Computed values

ωB97M-V//ωB97X-D3(BJ) run on the gas-phase dissociation HfCp2(OH)2 → HfCp(OH)2 + Cp (remark: not checked against measurements) finished: bond dissociation energy at 0 K = 3.74 eV
PBE0-D3(BJ)//ωB97X-D3(BJ) run on gas-phase dissociation n-C5H12 → nBu + CH3, parent molecule: pentane (remark: not checked against measurements) finished: bond dissociation energy at 0 K = 3.67 eV